Calculated properties

rVV10 gives MnRu2As in P4/mmm (spins up-up-down) (remark: doubtful) an energy relative to the parallel start of 57.14 meV per Mn atom.